Calculated properties

We ran DFT-HSE06 on a (001) slab of C7H12Li2O11S (space group P-1) (top layer 2 H, then a half-occupied layer of H and 2 O, from the bulk band edges) and found that its electron affinity is 1.68 eV.
When a (103) slab of Ni2O5P (space group I4_1/amd) (top layer O, then Ni and O) is calculated with DFT-r2SCAN, the work function is 6.61 eV.
When the (010) surface of Ca4BiNTe (space group Cmcm) (ending in 2 Ca over BiTe, from the bulk band edges) is calculated with r2SCAN+rVV10, the ionization potential is 3.73 eV.
When the N_Si defect in BaSi2O2N2 (space group Pbcn) (defect formation energy minimized over growth conditions) is calculated with r2SCAN with HSE06 band edges, the formation energy with Fermi level in mid gap is 9.28 eV.
We ran DD-RSH-CAM on the Pb_Bi defect in bismuth oxide (Bi2O3) (space group P-42_1c) and found that its transition level above valence band (+1/-1) is 1.53 eV and its transition level below conduction band (+1/-1) is 1.74 eV.
When interstitial Cl in Au(SeO3)Cl (space group P-1) is calculated with DFT-HSE06, the transition level above valence band (+1/0) is 1.90 eV, the transition level below conduction band (+1/0) is 0.86 eV, the transition level above valence band (0/-1) is 2.37 eV and the transition level below conduction band (0/-1) is 0.39 eV.
When Al and In on each other's sites in MgInAlSe4 (space group I-4) (charge: 0) is calculated with r2SCAN+rVV10, the energy to exchange two nearby atoms is 0.11 eV.
We ran DFT-HSE06 on a random substitutional alloy of ZnSn0.5Ge0.5P2 (space group I-42d) and found that its gaps to the conduction edge at other points (near k = (0.14, 0, 1)) is 1.89 eV and its gaps to the conduction edge at other points (near k = (0, 0, 0.66)) is 2.08 eV.
When 4H-BaRuO3 (space group P63/mmc) is calculated with DFT-r2SCAN, the energy of formation is -2.05 eV per atom.
When a (110) slab of CoNaRb2F6 (space group Immm) (top layer NaCoF4, then F, from the bulk band edges) is calculated with r2SCAN+U, the ionization potential is 7.66 eV.
We ran DFT-HSE06 on a (001) slab of disodium cyanamide (Na2CN2) (space group C2/m) (top layer Na, then N, from the bulk band edges) and found that its ionization potential is 3.96 eV.
We ran DFT-r2SCAN on a (101) slab of Al2Mo5W (space group P-4m2) (top layer a half-occupied layer of Al, then WMo) and found that its work function is 4.51 eV.